{"formula": "Ce2US5", "sg": "Pnma", "xc": "DFT (r2SCAN)", "shortest U–S distance [Å]": 2.68, "shortest Ce–S distance [Å]": 2.93}
{"formula": "Pd2RuSe2", "sg": "Ibam", "xc": "DFT (r2SCAN)", "shortest Ru–Se distance [Å]": 2.42, "shortest Pd–Se distance [Å]": 2.44}
{"formula": "CeMo2SbO9", "sg": "C2/c", "xc": "r2SCAN+U", "shortest Mo–O distance [Å]": 1.74, "shortest Sb–O distance [Å]": 1.99, "shortest Ce–O distance [Å]": 2.42}
{"formula": "Ca5Ni15B4", "sg": "P63/mmc", "xc": "DFT (r2SCAN)", "shortest Ni–B distance [Å]": 2.00, "minimum Ni–Ni interatomic distance [Å]": 2.47, "shortest Ca–Ni distance [Å]": 2.83}